Simulation summary

| crystal | theory | remark | result |
|---|---|---|---|
| 1L-Mo₀.₂₅W₀.₇₅Te₂/1L-HfSe₂ | r2SCAN+rVV10 with HSE06 band edges | unreliable, as it has next to no gap | CBO (Mo₀.₂₅W₀.₇₅Te₂ − HfSe₂) 1.06 eV |
| 1L-ZrS₃/1L-TeO₂ | r2SCAN+rVV10 with HSE06 band edges | - | CBO (ZrS₃ − TeO₂) -1.68 eV |
| MgCl2 on HfS3 | r2SCAN+rVV10 with HSE06 band edges | - | CBO (MgCl₂ − HfS₃) 2.87 eV |
| GeSe on SnS2 | r2SCAN+rVV10 with HSE06 band edges | unreliable, as it has next to no gap | CBO (GeSe − SnS₂) 1.30 eV |
| 1L-MgAl₂Se₄/1L-ZrSSe | r2SCAN+rVV10 with HSE06 band edges | unreliable, as it has next to no gap | CBO (MgAl₂Se₄ − ZrSSe) 1.61 eV |
| 1L-SnO/1L-MoSe₂ | r2SCAN+rVV10 with HSE06 band edges | - | CBO (SnO − MoSe₂) 1.59 eV |
| 1L-WS₂/1L-Mo₀.₂₅W₀.₇₅Te₂ | r2SCAN+rVV10 with HSE06 band edges | - | CBO (WS₂ − Mo₀.₂₅W₀.₇₅Te₂) -0.174 eV |
| WSeS on Sb2Te3 | r2SCAN+rVV10 with HSE06 band edges | - | CBO (WSeS − Sb₂Te₃) 0.485 eV |
| InOBr on Mo0.75W0.25Se2 | r2SCAN+rVV10 with HSE06 band edges | - | CBO (InOBr − Mo₀.₇₅W₀.₂₅Se₂) -0.529 eV |
| 1L-Mo₀.₂₅W₀.₇₅Te₂/1L-MoTe₂ | r2SCAN+rVV10 with HSE06 band edges | - | CBO (Mo₀.₂₅W₀.₇₅Te₂ − MoTe₂) 0.125 eV |
| GeH on ZrNCl | r2SCAN+rVV10 with HSE06 band edges | - | CBO (GeH − ZrNCl) 1.35 eV |
| 1L-HfNBr/1L-CdPSe₃ | r2SCAN+rVV10 with HSE06 band edges | - | CBO (HfNBr − CdPSe₃) -0.169 eV |
| 1L-MoSTe/1L-WSSe | r2SCAN+rVV10 with HSE06 band edges | - | CBO (MoSTe − WSSe) 0.0302 eV |
| 1L-WTeSe/1L-Mo₀.₇₅W₀.₂₅Se₂ | r2SCAN+rVV10 with HSE06 band edges | - | CBO (WTeSe − Mo₀.₇₅W₀.₂₅Se₂) -0.148 eV |
| 1L-PbO/1L-SnSe₂ | r2SCAN+rVV10 with HSE06 band edges | unreliable, as it has next to no gap | CBO (PbO − SnSe₂) 2.78 eV |
| 1L-MoTe₂/1L-PtS₂ | r2SCAN+rVV10 with HSE06 band edges | - | CBO (MoTe₂ − PtS₂) 0.412 eV |
| 1L-MoSeTe/1L-WSeS | r2SCAN+rVV10 with HSE06 band edges | - | CBO (MoSeTe − WSeS) 0.533 eV |
| Mo0.75W0.25Se2 on ZrSe2 | r2SCAN+rVV10 with HSE06 band edges | - | CBO (Mo₀.₇₅W₀.₂₅Se₂ − ZrSe₂) 1.10 eV |
| InOBr on WSeTe | r2SCAN+rVV10 with HSE06 band edges | - | CBO (InOBr − WSeTe) -1.08 eV |
| 1L-HgI₂/1L-Cu₂WS₄ | r2SCAN+rVV10 with HSE06 band edges | - | CBO (HgI₂ − Cu₂WS₄) -0.0395 eV |
| 1L-Mo₀.₇₅W₀.₂₅S₂/1L-In2Se3-tet | r2SCAN+rVV10 with HSE06 band edges | - | CBO (Mo₀.₇₅W₀.₂₅S₂ − In₂Se₃-tet) -0.106 eV |
| CdCl2 on PtTe2 | r2SCAN+rVV10 with HSE06 band edges | - | CBO (CdCl₂ − PtTe₂) 0.385 eV |
| WSi2N4 on Mo0.25W0.75S2 | r2SCAN+rVV10 with HSE06 band edges | - | CBO (WSi₂N₄ − Mo₀.₂₅W₀.₇₅S₂) 0.967 eV |
| 1L-BiOCl/1L-GeS | r2SCAN+rVV10 with HSE06 band edges | - | CBO (BiOCl − GeS) -1.56 eV |
| 1L-InSe/1L-GeI₂ | r2SCAN+rVV10 with HSE06 band edges | - | CBO (InSe − GeI₂) -0.461 eV |
| WSeTe on WSSe | r2SCAN+rVV10 with HSE06 band edges | - | CBO (WSeTe − WSSe) 0.138 eV |
| 1L-MoTe₂/1L-MoSe₂ | r2SCAN+rVV10 with HSE06 band edges | - | CBO (MoTe₂ − MoSe₂) 0.0453 eV |
| 1L-SnS/1L-WSe₂ | r2SCAN+rVV10 with HSE06 band edges | - | CBO (SnS − WSe₂) 0.558 eV |
| 1L-CH/1L-HfSe₂ | r2SCAN+rVV10 with HSE06 band edges | unreliable, as it has next to no gap | CBO (CH − HfSe₂) 3.56 eV |
| PtSTe on Mo0.5W0.5Se2 | r2SCAN+rVV10 with HSE06 band edges | - | CBO (PtSTe − Mo₀.₅W₀.₅Se₂) -0.123 eV |
| 1L-LaOBr/1L-MoSi₂N₄ | r2SCAN+rVV10 with HSE06 band edges | - | CBO (LaOBr − MoSi₂N₄) 1.21 eV |
| 1L-HfSeS/1L-PtSTe | r2SCAN+rVV10 with HSE06 band edges | - | CBO (HfSeS − PtSTe) -0.858 eV |